Computed values

| Crystal | Space group | System | Method | Result |
|---|---|---|---|---|
| zirconium (Zr) | R-3m | spin-orbit: if heavy | r2SCAN | logarithmically averaged phonon energy ħω_log 11.3 meV; clean-limit λL (r2SCAN, SOC-corrected where applicable) 61 nm; clean-limit coherence length (r2SCAN, with any SOC correction) 22 nm; relative width of the superconducting gap distribution on the Fermi surface in r2SCAN, with any spin-orbit coupling correction 20 %; electron–phonon coupling constant times mean square phonon energy (r2SCAN, including any spin–orbit correction) 204 meV² |
| Sc2VMoC4 | R-3m | - | PBEsol | logarithmically averaged phonon energy ħω_log 28.0 meV; defect-free London length λL 88 nm; superconducting coherence length in the clean limit 309 nm; spread of SC gap Δ(k) over the FS 171 %; product λ⟨ω²⟩ of EPC constant and mean square phonon frequency 936 meV² |
| Pd5BH4 | C2/m | - | r2SCAN | logarithmically averaged phonon energy ħω_log 22.2 meV; intrinsic London penetration depth calculated with r²SCAN 41 nm; intrinsic coherence length ξ0 from r²SCAN 647 nm; r2SCAN superconducting gap anisotropy on the Fermi surface 39 %; λep⟨(ħω)²⟩ with the r²SCAN functional 1822 meV² |
| TiNb2 | P-3m1 | spin-orbit: if heavy | r2SCAN | logarithmically averaged phonon energy ħω_log 14.7 meV; clean-limit λL (r2SCAN, SOC-corrected where applicable) 59 nm; clean-limit coherence length (r2SCAN, with any SOC correction) 9 nm; relative width of the superconducting gap distribution on the Fermi surface in r2SCAN, with any spin-orbit coupling correction 16 %; electron–phonon coupling constant times mean square phonon energy (r2SCAN, including any spin–orbit correction) 421 meV² |
| Zr4Mo4GeSiC6 | P-6m2 | - | r2SCAN | logarithmically averaged phonon energy ħω_log 14.3 meV; intrinsic London penetration depth calculated with r²SCAN 119 nm; intrinsic coherence length ξ0 from r²SCAN 5 nm; r2SCAN superconducting gap anisotropy on the Fermi surface 39 %; λep⟨(ħω)²⟩ with the r²SCAN functional 1101 meV² |
| Sc6O5 | C2/m | - | PBEsol | logarithmically averaged phonon energy ħω_log 31.7 meV; defect-free London length λL 73 nm; superconducting coherence length in the clean limit 139 nm; spread of SC gap Δ(k) over the FS 34 %; product λ⟨ω²⟩ of EPC constant and mean square phonon frequency 648 meV² |
| LaSi2 | P6/mmm | - | PBEsol | logarithmically averaged phonon energy ħω_log 17.5 meV; defect-free London length λL 45 nm; superconducting coherence length in the clean limit 40 nm; spread of SC gap Δ(k) over the FS 21 %; product λ⟨ω²⟩ of EPC constant and mean square phonon frequency 580 meV² |
| V2Cr2SiB6 | Cmmm | - | r2SCAN | logarithmically averaged phonon energy ħω_log 43.4 meV; λep⟨(ħω)²⟩ with the r²SCAN functional 684 meV² |
| ZnAl3 | Pm-3m | spin-orbit: if heavy | r2SCAN | logarithmically averaged phonon energy ħω_log 21.5 meV; clean-limit λL (r2SCAN, SOC-corrected where applicable) 20 nm; clean-limit coherence length (r2SCAN, with any SOC correction) 1210 nm; relative width of the superconducting gap distribution on the Fermi surface in r2SCAN, with any spin-orbit coupling correction 29 %; electron–phonon coupling constant times mean square phonon energy (r2SCAN, including any spin–orbit correction) 327 meV² |
| ScO | Fm-3m | - | PBEsol | logarithmically averaged phonon energy ħω_log 23.9 meV; defect-free London length λL 36 nm; superconducting coherence length in the clean limit 28 nm; spread of SC gap Δ(k) over the FS 61 %; product λ⟨ω²⟩ of EPC constant and mean square phonon frequency 958 meV² |
| Fr2Rb2Se | R-3m | - | PBEsol | logarithmically averaged phonon energy ħω_log 2.7 meV; product λ⟨ω²⟩ of EPC constant and mean square phonon frequency 5 meV² |
| In3O | P-3m1 | - | PBEsol | logarithmically averaged phonon energy ħω_log 5.6 meV; defect-free London length λL 44 nm; superconducting coherence length in the clean limit 107 nm; spread of SC gap Δ(k) over the FS 41 %; product λ⟨ω²⟩ of EPC constant and mean square phonon frequency 110 meV² |
| CuScTiBSe2 | P3m1 | spin-orbit: if heavy | r2SCAN | logarithmically averaged phonon energy ħω_log 24.7 meV; clean-limit λL (r2SCAN, SOC-corrected where applicable) 63 nm; clean-limit coherence length (r2SCAN, with any SOC correction) 3771 nm; electron–phonon coupling constant times mean square phonon energy (r2SCAN, including any spin–orbit correction) 397 meV² |
| Ca2Rh3In | R-3m | - | PBEsol | logarithmically averaged phonon energy ħω_log 11.2 meV; defect-free London length λL 64 nm; superconducting coherence length in the clean limit 558 nm; product λ⟨ω²⟩ of EPC constant and mean square phonon frequency 73 meV² |
| Ti4N3 | Cmmm | - | PBEsol | logarithmically averaged phonon energy ħω_log 35.8 meV; defect-free London length λL 57 nm; superconducting coherence length in the clean limit 512 nm; spread of SC gap Δ(k) over the FS 92 %; product λ⟨ω²⟩ of EPC constant and mean square phonon frequency 839 meV² |
| Ca2YTe3 | P4/nmm | - | PBEsol | logarithmically averaged phonon energy ħω_log 8.8 meV; defect-free London length λL 90 nm; superconducting coherence length in the clean limit 1540 nm; spread of SC gap Δ(k) over the FS 180 %; product λ⟨ω²⟩ of EPC constant and mean square phonon frequency 52 meV² |
| Sc4Ir8GaAl2Sn | P4/mmm | - | PBEsol | logarithmically averaged phonon energy ħω_log 12.6 meV; product λ⟨ω²⟩ of EPC constant and mean square phonon frequency 98 meV² |
| V5WSi2 | P-4m2 | - | PBEsol | logarithmically averaged phonon energy ħω_log 26.0 meV; defect-free London length λL 102 nm; superconducting coherence length in the clean limit 4 nm; spread of SC gap Δ(k) over the FS 62 %; product λ⟨ω²⟩ of EPC constant and mean square phonon frequency 904 meV² |
| ScNb4C4H | I4/m | - | PBEsol | logarithmically averaged phonon energy ħω_log 33.3 meV; defect-free London length λL 59 nm; superconducting coherence length in the clean limit 50 nm; spread of SC gap Δ(k) over the FS 46 %; product λ⟨ω²⟩ of EPC constant and mean square phonon frequency 1437 meV² |
| Na2LiMgB6C6 | P312 | - | PBEsol | logarithmically averaged phonon energy ħω_log 62.9 meV; defect-free London length λL 84 nm; superconducting coherence length in the clean limit 15 nm; spread of SC gap Δ(k) over the FS 112 %; product λ⟨ω²⟩ of EPC constant and mean square phonon frequency 4756 meV² |
| ScZrTc3Ru | P63mc | spin-orbit: if heavy | r2SCAN | logarithmically averaged phonon energy ħω_log 17.2 meV; clean-limit λL (r2SCAN, SOC-corrected where applicable) 61 nm; clean-limit coherence length (r2SCAN, with any SOC correction) 107 nm; relative width of the superconducting gap distribution on the Fermi surface in r2SCAN, with any spin-orbit coupling correction 44 %; electron–phonon coupling constant times mean square phonon energy (r2SCAN, including any spin–orbit correction) 233 meV² |
| Co3BeSi4 | C2/m | - | r2SCAN | logarithmically averaged phonon energy ħω_log 26.4 meV; intrinsic London penetration depth calculated with r²SCAN 58 nm; intrinsic coherence length ξ0 from r²SCAN 175 nm; r2SCAN superconducting gap anisotropy on the Fermi surface 56 %; λep⟨(ħω)²⟩ with the r²SCAN functional 532 meV² |
| PdBe2 | P63/mmc | spin-orbit: if heavy | r2SCAN | logarithmically averaged phonon energy ħω_log 25.9 meV; clean-limit λL (r2SCAN, SOC-corrected where applicable) 43 nm; clean-limit coherence length (r2SCAN, with any SOC correction) 2775 nm; electron–phonon coupling constant times mean square phonon energy (r2SCAN, including any spin–orbit correction) 633 meV² |
| Hf2Ti3NbN6 | C2/m | - | PBEsol | logarithmically averaged phonon energy ħω_log 25.4 meV; defect-free London length λL 43 nm; superconducting coherence length in the clean limit 28 nm; spread of SC gap Δ(k) over the FS 36 %; product λ⟨ω²⟩ of EPC constant and mean square phonon frequency 1193 meV² |
| Tc7N | R-3 | - | PBEsol | logarithmically averaged phonon energy ħω_log 20.2 meV; defect-free London length λL 55 nm; superconducting coherence length in the clean limit 23 nm; spread of SC gap Δ(k) over the FS 20 %; product λ⟨ω²⟩ of EPC constant and mean square phonon frequency 505 meV² |
| TiNb4O5 | P4/mmm | spin-orbit: if heavy | r2SCAN | logarithmically averaged phonon energy ħω_log 25.9 meV; clean-limit λL (r2SCAN, SOC-corrected where applicable) 70 nm; clean-limit coherence length (r2SCAN, with any SOC correction) 163 nm; relative width of the superconducting gap distribution on the Fermi surface in r2SCAN, with any spin-orbit coupling correction 90 %; electron–phonon coupling constant times mean square phonon energy (r2SCAN, including any spin–orbit correction) 492 meV² |
| Ti4VC5 | I4/m | spin-orbit: if heavy | r2SCAN | logarithmically averaged phonon energy ħω_log 39.1 meV; clean-limit λL (r2SCAN, SOC-corrected where applicable) 56 nm; clean-limit coherence length (r2SCAN, with any SOC correction) 330 nm; relative width of the superconducting gap distribution on the Fermi surface in r2SCAN, with any spin-orbit coupling correction 60 %; electron–phonon coupling constant times mean square phonon energy (r2SCAN, including any spin–orbit correction) 1114 meV² |
| NbAl5 | P-62c | - | PBEsol | logarithmically averaged phonon energy ħω_log 21.2 meV; defect-free London length λL 77 nm; superconducting coherence length in the clean limit 36 nm; spread of SC gap Δ(k) over the FS 26 %; product λ⟨ω²⟩ of EPC constant and mean square phonon frequency 485 meV² |
| B19 MoRh | - | spin-orbit: if heavy | r2SCAN | logarithmically averaged phonon energy ħω_log 18.6 meV; clean-limit λL (r2SCAN, SOC-corrected where applicable) 36 nm; clean-limit coherence length (r2SCAN, with any SOC correction) 142 nm; relative width of the superconducting gap distribution on the Fermi surface in r2SCAN, with any spin-orbit coupling correction 97 %; electron–phonon coupling constant times mean square phonon energy (r2SCAN, including any spin–orbit correction) 255 meV² |
| V5MoGe2 | P-4m2 | - | PBEsol | logarithmically averaged phonon energy ħω_log 24.2 meV; defect-free London length λL 105 nm; superconducting coherence length in the clean limit 4 nm; spread of SC gap Δ(k) over the FS 30 %; product λ⟨ω²⟩ of EPC constant and mean square phonon frequency 817 meV² |
| Zr4Nb4Ni | C2/m | - | PBEsol | logarithmically averaged phonon energy ħω_log 13.2 meV; defect-free London length λL 87 nm; superconducting coherence length in the clean limit 11 nm; spread of SC gap Δ(k) over the FS 21 %; product λ⟨ω²⟩ of EPC constant and mean square phonon frequency 291 meV² |
| PaTcGe | Pnma | - | PBEsol | logarithmically averaged phonon energy ħω_log 11.2 meV; defect-free London length λL 124 nm; superconducting coherence length in the clean limit 743 nm; product λ⟨ω²⟩ of EPC constant and mean square phonon frequency 86 meV² |